DFT results

crystal & system & theory & remark & reorganisation energy λ for q = -1, starting at the q = -2 equilibrium geometry [eV] & mean number of phonons emitted (Huang–Rhys factor) on relaxing in charge state -1 from the charge -2 geometry & ħΩ (charge -1, -1/-2 configuration coordinate) [meV] & reorganisation energy λ for q = -2, starting at the q = -1 equilibrium geometry [eV] & mean number of phonons emitted (Huang–Rhys factor) on relaxing in charge state -2 from the charge -1 geometry & ħΩ (charge -2, -1/-2 configuration coordinate) [meV] \\
\hline
4H-silicon carbide & C–Mg defect pair (C$_\text{Si}$–Mg$_\text{Si}$), Si_k–Si_k site pair, M(q = -1) = 1 μ_B, M(q = -2) = 0 μ_B & HSE06 & such values missed their lab check & 0.40 & 5.5 & 65 & 0.45 & 5.7 & 73 \\